Computed values

Q: What does r2SCAN+rVV10 give for Co2NBr (C2)?
A: The mean atomic volume is 15.1 Å3/atom.

Q: What does DFT (r2SCAN) give for SrSi6 (Cmcm)?
A: The mean atomic volume is 19.2 Å3/atom.